Calculated properties

| formula | symmetry | system | theory | remark | specific surface energy [J/m²] |
|---|---|---|---|---|---|
| (11-20)-oriented In12P10S3 surface | R3 | - | r²SCAN+rVV10 | may be polar | 0.92 |
| InGaSnGe2Te | Pmma | (100) surface | r²SCAN+rVV10 | - | 0.75 |
| (12-32)-oriented Ga7GeNi8 surface | R3 | NM calculation | DFT-r2SCAN | - | 1.56 |
| Mn3SiB | Pm-3m | (110) surface | DFT-r2SCAN | perhaps lowered by a distortion | 1.26 |
| (210)-oriented BiBr6Fr2Na surface | Fm-3m | - | DFT-r2SCAN | - | 0.19 |
| (110)-oriented chlorine pentafluoride surface | Cmc2_1 | - | DFT-r2SCAN | - | 0.03 |
| (11-1)-oriented Be4N4Si surface | Cm | - | DFT-r2SCAN | - | 2.46 |
| (010)-oriented AlCdSbSe surface | Pca2_1 | - | r²SCAN+rVV10 | - | 0.38 |
| AgNiFe9F30 | P-1 | (100) surface | r²SCAN+U | - | 0.67 |
| W2Be2C3 | P63/mmc | (0001) surface | DFT-r2SCAN | - | 1.41 |
| (110)-oriented AgInMn2Te4 surface | I-42m | - | r²SCAN+rVV10 | - | 0.45 |
| Sb3Te2S | P-3m1 | (0001) surface | r²SCAN+rVV10 | - | 0.16 |
| (001)-oriented As8Cl7Cs9Mg surface | P-42m | - | r²SCAN+rVV10 | perhaps lowered by a distortion | 0.38 |
| (001)-oriented CuLiSe4SnSr surface | I-4 | - | r²SCAN+rVV10 | - | 0.45 |
| (011)-oriented lithium perchlorate surface | Pnma | - | DFT-r2SCAN | - | 0.18 |
| (100)-oriented IrO5Sr2 surface | Pnma | - | DFT-r2SCAN | - | 0.82 |